Simulation summary

We ran DFT-HSE06 on Hf0.75Zr0.25O2:Mg (Pca2₁, 6.25% cation-site substitution, 3.12% of O sites vacant for charge balance) (stress-free, one quasi-random Hf23Zr7Mg2O62 cell) (remark: not checked against measurements) and found that its polycrystalline bulk modulus in the Hill approximation is 207 GPa and its GH is 102 GPa. We ran r2SCAN+rVV10 on Sr/W co-doped tetragonal Hf0.5Zr0.5O2 (P42/nmc) with 6.25% Sr and 6.25% W on the cation sites (stress-free, one quasi-random Hf14Zr14Sr2W2O64 cell) (remark: not checked against measurements; the tetragonal cell is distorted, and is tetragonal only on average) and found that its polycrystalline bulk modulus in the Hill approximation is 170 GPa and its GH is 51 GPa. When polar orthorhombic HfO2 (space group Pca2_1) with 6.25% of the cations replaced by Y and 3.12% by W (stress-free, one quasi-random Hf29Y2WO64 cell) is calculated with DFT-PBEsol (remark: not checked against measurements), the polycrystalline bulk modulus in the Hill approximation is 211 GPa and the GH is 108 GPa. When polar orthorhombic HfO2 (space group Pca2_1) with 3.12% of the cations replaced by Sc and 3.12% by P (stress-free, one quasi-random Hf30ScPO64 cell) is calculated with DFT-r2SCAN (remark: not checked against measurements), the polycrystalline bulk modulus in the Hill approximation is 201 GPa and the GH is 104 GPa. We ran DFT (LDA) on Mg-substituted polar orthorhombic ZrO2 with Mg on 3.12% of cation sites, having compensating vacancies on 1.56% and uncompensated vacancies on 3.12% of its O sites (stress-free, one quasi-random Zr31MgO61 cell) (remark: not checked against measurements) and found that its polycrystalline bulk modulus in the Hill approximation is 213 GPa and its GH is 96 GPa.